{"compound": "P_Si–H complex near the Si(001)/Si3N4 interface", "system": "9.3 Å into the Si from interface 1", "method": "r2SCAN", "remark": "one site in one model; the passivant doesn't stay bonded at the defect; its depth differs with its charge; not checked against measurements", "binding energy Eb vs. H_i located 8.5 Å into the Si (EF at mid-gap of Si, positive = bound) [eV]": 0.19, "binding energy Eb vs. H_i located 8.5 Å into the Si (EF at the Si CBM, positive = bound) [eV]": 0.66}